Computed values

crystal & system & theory & remark & s-projected atomic spin population (PAW sphere) [electrons] & p-orbital spin population in the atom's PAW sphere [electrons] \\
\hline
a-InGaZnO4 (cooling rate 3 K/ps) & O atom (neighbours In at 2.08 Å (which has 5 O), Zn at 2.10 Å (5 O), In at 2.13 Å (5 O); 2.58 Å from the defect) at an O vacancy (charge +1; the missing O was bonded to 2 In, 1 Ga and 1 Zn; nearest metals Zn at 1.8 Å, In at 2.0 Å, Ga at 2.1 Å, In at 3.1 Å and Ga at 3.6 Å) & DFT-r2SCAN & a learned potential made the glass; it may ionize in a larger cell; this form is never the stable one in HSE06 & 0.004 & 0.056 \\